First-principles data

formula & space group & case & theory & remark & shortest Ag–neighbor distance in the first coordination shell [Å] & distance from silver to the furthest atom in its first coordination sphere [Å] \\
\hline
AgBiO2 & C2/m & - & DFT-PBEsol & - & 2.020 & 2.041 \\
Rb2PdAgF6 & I4/mmm & -3% uniaxial strain along [001] & DFT-PBEsol & doubtful & 2.198 & 2.276 \\
Ag5Ti2F13 & C2/m & - & DFT-PBEsol & - & 2.338 & 2.698 \\
AgAlSb4O12 & P2/m & - & DFT-PBEsol & - & 2.274 & 2.315 \\